First-principles data

* amorphous indium gallium zinc oxide (In:Ga:Zn = 4:2:3 in atomic ratio) with interstitial hydrogen, averaged over samples: r2SCAN + transition-state theory (remark: a learned potential made the glass; the activation energy is too high, to judge by measurements) Arrhenius Ea of defect diffusivity D, charge +1, 100–400 °C 1.40 eV
* interstitial H in amorphous Ga-Zn oxide (Ga:Zn = 1:5), 150-atom sample no. 1: HISS + transition-state theory with r2SCAN prefactors (remark: a learned potential made the glass; the activation energy is too high, to judge by measurements; the highest saddle's energy is only estimated) Arrhenius Ea of defect diffusivity D, charge +1, 100–400 °C 1.43 eV, log10 D0 (cm²/s), q = +1, 100–400 °C -1.0
* V_O in a-InGaZnO₄ (cooling rate 3 K/ps), 168-atom model no. 3: HSE06 + transition-state theory with r2SCAN prefactors (remark: a learned potential made the glass; not checked against measurements) Arrhenius Ea of defect diffusivity D, charge +2, 100–400 °C 1.31 eV, log10 D0 (cm²/s), q = +2, 100–400 °C -1.2
* amorphous indium gallium zinc oxide (In:Ga:Zn = 2:1:1 in atomic ratio) with interstitial hydrogen, 171-atom model no. 8: HISS + transition-state theory with r2SCAN prefactors (remark: a learned potential made the glass; the activation energy is too high, to judge by measurements) Arrhenius Ea of defect diffusivity D, charge +1, 100–400 °C 1.61 eV, log10 D0 (cm²/s), q = +1, 100–400 °C -2.2
* an O vacancy in amorphous In-Zn oxide (In:Zn = 1:3), 153-atom sample no. 2: DD-PBE0 + transition-state theory with r2SCAN prefactors (remark: a learned potential made the glass; not checked against measurements) Arrhenius Ea of defect diffusivity D, charge +2, 100–400 °C 1.49 eV, log10 D0 (cm²/s), q = +2, 100–400 °C -0.5
* interstitial H in non-crystalline In-Zn oxide of metal ratio In:Zn = 5:1, 174-atom model no. 5: r2SCAN + transition-state theory (remark: a learned potential made the glass; the activation energy is too high, to judge by measurements) Arrhenius Ea of defect diffusivity D, charge +1, 100–400 °C 1.35 eV, log10 D0 (cm²/s), q = +1, 100–400 °C -0.4
* O-vacancy defect in an a-Ga-Zn-O film composition of Ga:Zn = 1:2 (atomic), 156-atom model no. 4: DD-PBE0 + transition-state theory with r2SCAN prefactors (remark: a learned potential made the glass; not checked against measurements; the highest saddle's energy is only estimated) Arrhenius Ea of defect diffusivity D, charge +2, 100–400 °C 1.97 eV, log10 D0 (cm²/s), q = +2, 100–400 °C 0.2
* oxygen vacancy (V_O) in amorphous indium gallium zinc oxide with In:Ga:Zn = 1:1:2, 162-atom model no. 8: DD-PBE0 + transition-state theory with r2SCAN prefactors (remark: a learned potential made the glass; not checked against measurements; corrected for the glass's own relaxation) Arrhenius Ea of defect diffusivity D, charge +2, 100–400 °C 1.07 eV, log10 D0 (cm²/s), q = +2, 100–400 °C -1.9
* interstitial H in non-crystalline Ga-Zn oxide of metal ratio Ga:Zn = 2:1, 168-atom model no. 3: HSE06 + transition-state theory with r2SCAN prefactors (remark: a learned potential made the glass; the activation energy is too high, to judge by measurements) Arrhenius Ea of defect diffusivity D, charge +1, 100–400 °C 1.28 eV, log10 D0 (cm²/s), q = +1, 100–400 °C -1.8
* interstitial H in amorphous In-Ga-Zn oxide (In:Ga:Zn = 1:3:2), 168-atom sample no. 4: r2SCAN + transition-state theory (remark: a learned potential made the glass; the activation energy is too high, to judge by measurements) Arrhenius Ea of defect diffusivity D, charge +1, 100–400 °C 1.25 eV, log10 D0 (cm²/s), q = +1, 100–400 °C -1.4
* oxygen vacancy (V_O) in amorphous indium gallium zinc oxide with In:Ga:Zn = 2:3:1, 174-atom model no. 1: DD-PBE0 + transition-state theory with r2SCAN prefactors (remark: a learned potential made the glass; not checked against measurements) Arrhenius Ea of defect diffusivity D, charge +2, 100–400 °C 1.66 eV, log10 D0 (cm²/s), q = +2, 100–400 °C -1.0
* oxygen vacancy (V_O) in amorphous indium gallium zinc oxide with In:Ga:Zn = 2:1:3, 162-atom model no. 4: r2SCAN + transition-state theory (remark: a learned potential made the glass; not checked against measurements; corrected for the glass's own relaxation) Arrhenius Ea of defect diffusivity D, charge +2, 100–400 °C 1.45 eV, log10 D0 (cm²/s), q = +2, 100–400 °C -0.7
* O-vacancy defect in an a-Ga-Zn-O film composition of Ga:Zn = 1:1 (atomic), 162-atom model no. 2: HISS + transition-state theory with r2SCAN prefactors (remark: a learned potential made the glass; not checked against measurements; corrected for the glass's own relaxation) Arrhenius Ea of defect diffusivity D, charge +2, 100–400 °C 2.07 eV, log10 D0 (cm²/s), q = +2, 100–400 °C -1.9
* H_i in amorphous In₂O₃, 180-atom model no. 6: r2SCAN + transition-state theory (remark: a learned potential made the glass; the activation energy is too high, to judge by measurements) Arrhenius Ea of defect diffusivity D, charge +1, 100–400 °C 1.38 eV, log10 D0 (cm²/s), q = +1, 100–400 °C -1.4
* interstitial H in amorphous In-Ga-Zn oxide (In:Ga:Zn = 5:1:6), 162-atom sample no. 4: DD-PBE0 + transition-state theory with r2SCAN prefactors (remark: a learned potential made the glass; the activation energy is too high, to judge by measurements) Arrhenius Ea of defect diffusivity D, charge +1, 100–400 °C 1.01 eV, log10 D0 (cm²/s), q = +1, 100–400 °C -1.5
* amorphous indium gallium zinc oxide (In:Ga:Zn = 3:1:2 in atomic ratio) with interstitial hydrogen, averaged over samples: DD-PBE0 + transition-state theory with r2SCAN prefactors (remark: a learned potential made the glass; the activation energy is too high, to judge by measurements) Arrhenius Ea of defect diffusivity D, charge +1, 100–400 °C 1.22 eV
* oxygen vacancy (V_O) in amorphous indium gallium zinc oxide with In:Ga:Zn = 1:3:6, averaged over samples: r2SCAN + transition-state theory (remark: a learned potential made the glass; not checked against measurements) Arrhenius Ea of defect diffusivity D, charge +2, 100–400 °C 1.46 eV
* amorphous indium gallium zinc oxide (In:Ga:Zn = 10:1:1 in atomic ratio) with interstitial hydrogen, 177-atom model no. 2: HSE06 (relaxed in HSE06) + transition-state theory with r2SCAN prefactors (remark: a learned potential made the glass; the activation energy is too high, to judge by measurements) Arrhenius Ea of defect diffusivity D, charge +1, 100–400 °C 1.62 eV, log10 D0 (cm²/s), q = +1, 100–400 °C 0.3
* O-vacancy defect in an a-In-Ga-O film composition of In:Ga = 1:2 (atomic), 180-atom model no. 5: HSE06 + transition-state theory with r2SCAN prefactors (remark: a learned potential made the glass; not checked against measurements) Arrhenius Ea of defect diffusivity D, charge +2, 100–400 °C 1.08 eV, log10 D0 (cm²/s), q = +2, 100–400 °C -2.0
* oxygen vacancy (V_O) in amorphous indium gallium zinc oxide with In:Ga:Zn = 3:1:1, 168-atom model no. 7: HISS + transition-state theory with r2SCAN prefactors (remark: a learned potential made the glass; not checked against measurements; corrected for the glass's own relaxation) Arrhenius Ea of defect diffusivity D, charge +2, 100–400 °C 1.13 eV, log10 D0 (cm²/s), q = +2, 100–400 °C -1.0
* H_i in amorphous Ga₂O₃, 180-atom model no. 2: HISS + transition-state theory with r2SCAN prefactors (remark: a learned potential made the glass; the activation energy is too high, to judge by measurements) Arrhenius Ea of defect diffusivity D, charge +1, 100–400 °C 1.27 eV, log10 D0 (cm²/s), q = +1, 100–400 °C -1.1
* interstitial H in amorphous In-Ga-Zn oxide (In:Ga:Zn = 1:1:4), 156-atom sample no. 2: HSE06 (relaxed in HSE06) + transition-state theory with r2SCAN prefactors (remark: a learned potential made the glass; the activation energy is too high, to judge by measurements) Arrhenius Ea of defect diffusivity D, charge +1, 100–400 °C 1.33 eV, log10 D0 (cm²/s), q = +1, 100–400 °C -0.8
* interstitial H in non-crystalline In-Ga oxide of metal ratio In:Ga = 1:5, 180-atom model no. 8: HSE06 (relaxed in HSE06) + transition-state theory with r2SCAN prefactors (remark: a learned potential made the glass; the activation energy is too high, to judge by measurements) Arrhenius Ea of defect diffusivity D, charge +1, 100–400 °C 1.30 eV, log10 D0 (cm²/s), q = +1, 100–400 °C -0.7
* oxygen vacancy (V_O) in amorphous indium gallium zinc oxide with In:Ga:Zn = 1:4:1, averaged over samples: HSE06 (relaxed in HSE06) + transition-state theory with r2SCAN prefactors (remark: a learned potential made the glass; not checked against measurements) Arrhenius Ea of defect diffusivity D, charge +2, 100–400 °C 1.49 eV